First-principles data

- low-density amorphous InGaZnO4 (5.24 g/cm³), Ga atom (bonded to 4 O at 1.80 to 1.89 Å) (the lower in coupling of 2 such), sample 2, generated by quenching, no defect introduced: HSE06 on r²SCAN geometries (remark: such values missed their lab check; a learned potential made the glass; the sign means little, as η is near 1) C_Q(⁷¹Ga) -18.4 MHz